Simulation summary

Compound, System, Method, Remark, Log10 of the uptake rate on W(110) over that on Si3N4 (150 °C), Log10 of the uptake rate on W(110) over that on Si3N4 (250 °C), Log10 of the uptake rate on W(110) over that on Si3N4 (350 °C)
"bare W(110) vs. amorphous Si3N4, NH2 and NH densities 4.3 and 4.3 nm⁻²", "initial uptake of triethylaluminium after the inhibitor aniline (100 Pa; a full layer wherever it stays), precursor partial pressure 10 Pa", transition-state theory on r2SCAN+rVV10 (no better than guessing on published processes), "this method missed its lab check on sticking probabilities; first steps on ideal surfaces, not a film's selectivity; one patch of a glass that a learned potential made; the slab has a lower form; this approach missed its lab check on selectivity; uptake on W(110) may be too high", 0.0, 0.1, 0.6